Computed values

compound & space group & system & functional & remark & result \\
\hline
wurtzite AlN with Mg on 16.7% of the cation sites and Hf on 16.7% of the cation sites & - & (0001) film at +1% biaxial strain, one quasi-random Al32Mg8Hf8N48 cell, uniform polarization reversal through the layered hexagonal structure & r2SCAN+rVV10 & - & mean anion displacement relative to the cations 1.043 Å; effective charge per anion over the polarization reversal path -3.03 e \\
fcc Rh(111) / ~10 Å melt-quenched Ta$_{2}$N / fcc Rh(111) junction & - & the lowest in energy of 3 small samples, listed from the bottom up, close-packed rows parallel, the two leads aligned & LAK + Landauer transport & the same calculation in r2SCAN missed its lab check on sharp joins of pure metals; a learned potential made the glass; the film has at least partly crystallized & AR 3.18 fΩ m²; mean reflection coefficient for electrons 87.7 %; G/A (Landauer) 0.2756 ×10¹⁵ S/m² \\
cubic Y$_{2}$O$_{3}$ & Ia$\bar{3}$, cubic & Si-Zr pair (SiY–ZrY), charge -2, C1 symmetry & HSE06 at r2SCAN's lattice & - & average distance between the defect Si atom and 2 neighboring O atoms 1.786 Å \\
oxidation by aqueous H$_{2}$O$_{2}$ plus F⁻ anion of the Si-Si back bond of SiHF-Si on an edge of an H-capped Si10 cluster ((100) model) & - & 3 further explicit waters, etchant at 1 mol/L, its parts already together, multistep oxidation & PBE0-D3(BJ)/SMD//B3LYP-D4 & this method missed its lab check; no saddle was found, so a constrained structure stands in for it & Gibbs free energy change at 25 °C from the separated reactants to transition state 1 (Si-O bond-forming step) 38.7 kJ mol⁻¹ \\
Al & Fm$\bar{3}$m, cubic & vacancy-assisted Ga migration, on Al's site, paired with a vacancy of Al & optB86b-vdW on r2SCAN geometries & not checked against measurements & activation energy for migration in three dimensions 0.57 eV; peak energy of the highest impurity–vacancy exchange step, measured from the most strongly bound impurity–vacancy pair 0.32 eV; solute–vacancy binding energy (positive = attractive) 0.07 eV \\
HfO$_{2}$ & Pca2$_{1}$, orthorhombic & Al-N pair (AlHf–NO), charge -1, spin 1/2, on the O site with 3 Hf at a mean 2.10 Å, about C1 symmetry, nucleus: O with 1 Al at 1.99 Å and 2 Hf at 2.01 to 2.12 Å, 2.63 Å from the atom with the most spin & PBEsol on HSE06 geometries & the electron may be partly the host's own & Fermi contact hyperfine coupling a$_{iso}$ of ¹⁷O -6.21 MHz; A$_{dip}$(¹⁷O) (A∥ = A$_{iso}$ + 2A_dip) -5.76 MHz; spin-up minus spin-down electron count in the atom's Voronoi cell 0.035 electrons \\
gaseous WCl5(OtBu) & - & name: (tert-butoxo)pentachlorotungsten & ωB97X-D3(BJ) & - & distance from the W centre to the nearest ligand Cl atom 2.291 Å; longest W(center)–Cl(ligand) distance 2.318 Å; W-O internuclear distance 1.780 Å; smallest angle between two W–Cl bonds at the same W atom 87 °; maximum bond angle θ(Cl-W-Cl) 177 °; smallest Cl–W–O valence angle 89 ° \\
Si & Fd$\bar{3}$m, cubic & Ge_i at the core of the undissociated 60° dislocation, Burgers vector 1/2⟨110⟩, line along ⟨110⟩, glide plane (111), core structure: glide set, with a 5/7 ring and its core atoms paired along the line, one defect per 15.4 Å of line & r2SCAN & this method missed its lab check & binding energy to the dislocation (positive = attractive) at a Fermi level 0.21 eV above the VBM 2.10 eV; binding energy to the dislocation (positive = attractive) at a Fermi level 0.34 eV above the VBM 2.36 eV \\